- ThRhGa (P-62m): r²SCAN ΔE_f -1.0 eV per atom
- NbNiGa (F4̄3m): r²SCAN+rVV10 magnetic moment 0.0 μ_B/atom
- SnBr2 (Pnma): r²SCAN+rVV10 electron density-of-states effective mass 1.981 mₑ, m*_e along the lightest axis 0.30 mₑ, heaviest principal electron mass 1.868 mₑ, CB to CB+1 separation ΔE at the CBM k-point 0.41 eV, m*_DOS,h 2.946 mₑ, hole effective mass in the lightest direction 1.031 mₑ
- silver fluorosilicate (Ag₂SiF₆) (Fm3̄m): vdW-DF-cx ΔE_f -2.2 eV per atom